Computed values

α-cristobalite SiO2(101) with single silanols (one OH per surface Si) at 4.9 per nm², reaction O-SiMe2(NMe2)* + N2O → O-SiMe(NMe2)(OMe)* + N2 (oxidant's insertion; following O-H* + SiMe2(NMe2)2 → O-SiMe2(NMe2)* + HNMe2; the grafted Si is bonded to one O of the surface), 1.63 nm² cell / rev-vdW-DF2//r2SCAN+rVV10 (remark: not checked against measurements) / forward reaction barrier from the adsorbed state: 2.50 eV / relative energy of the transition state (zero = separated reactants): 2.27 eV / E_a,rev (from adsorbed products): 5.14 eV / effective energy barrier including the desorption step (largest climb from any state to any later state): 2.50 eV
H-passivated Si(001)-(2×1) with rebonded SB step edges, reaction SiCl4(g) + H* → SiCl3* + HCl(g) (exchange with a surface group; the two bonds swap partners) at a surface Si atom that is rebonded to a step, 4.73 nm² cell / ωB97M-V//r2SCAN+rVV10 (remark: not checked against measurements; a lower path may exist) / forward reaction barrier from the adsorbed state: 2.22 eV / relative energy of the transition state (zero = separated reactants): 1.75 eV / E_a,rev (from adsorbed products): 1.71 eV / effective energy barrier including the desorption step (largest climb from any state to any later state): 2.22 eV